Simulation summary

HfNb3PtIn [P1] by PET-MAD-S 1.6 (machine-learned potential) -> formation energy -0.30 eV/atom
BGa₂N₅Y₂ [Imm2] by DFT-r2SCAN -> formation energy -0.66 eV/atom
H₂In₂O₂SSe [Pm] by DFT (LDA) (remark: doubtful: it includes the strain energy of another functional's geometry) -> formation energy -1.13 eV/atom
N₂OSiTi [I4mm] by r2SCAN+rVV10 -> formation energy -1.81 eV/atom
HgHfN2 [R-3m] by PET-OMat-S (machine-learned potential) -> formation energy -0.69 eV/atom
ScGa₂N₃ (scandium gallium nitride) [Imm2] by PET-OMat-S (machine-learned potential) -> formation energy -0.84 eV/atom
WCrO4 [Immm] by DFT-HSE06 -> formation energy -2.18 eV/atom
Sr₆ZrSe₈ (strontium zirconium selenide) [Fm-3m] by DFT (LDA) (remark: doubtful: it includes the strain energy of another functional's geometry) -> formation energy -1.92 eV/atom
InVO₄ (indium vanadium oxide) [Pnc2] by DFT-HSE06 (remark: doubtful: it includes the strain energy of another functional's geometry) -> formation energy -2.07 eV/atom
Al2Tl2SSe3 [P3m1] by DFT-r2SCAN -> formation energy -0.83 eV/atom
Sc2YAlN4 [P3m1] by DFT-PBEsol -> formation energy -1.61 eV/atom
Cl₄CrF₂W [P-1] by DFT-r2SCAN (remark: doubtful: it includes the strain energy of another functional's geometry) -> formation energy -1.57 eV/atom